Simulation summary

Q: What does r2SCAN meta-GGA give for Mg2GaPN4 (Pmn2_1) ((001) in-plane biaxial strain of -1.6%) (remark: without LO-TO splitting)?
A: The highest Γ-point phonon frequency is 946 cm^-1.

Task: estimate the HSE06 hybrid DFT result for Ca2PdPt (Fm-3m) (remark: doubtful).
Answer: average vF 6.987 10⁵ m/s

Q: What does DFT (PBEsol) give for MgNiPd2 (P4/mmm)?
A: The K0 is 153 GPa.

Task: estimate the HSE06 hybrid DFT result for Ca3PbF8 (Pm-3m) (+1.6% biaxial strain in the (001) plane).
Answer: calculated band gap Eg 6.38 eV